We ran evGW@r2SCAN on BaCaTi2O6 (Pmm2) (+2.4% biaxial strain in the (100) plane, other dimensions held) and found that its calculated Eg is 5.5 eV.
We ran HSEsol on 2H-copper aluminum oxide (P6₃/mmc) (+1% biaxial strain in the (10-10) plane) and found that its calculated Eg is 3.3 eV.
When YCdAsO (P4/nmm) is calculated with DSH, the calculated Eg is 1.7 eV.
When Na₂TlAsO₄ (I-42m) (on the lattice of Na2TlPO4) is calculated with BLYP, the calculated Eg is 3.3 eV.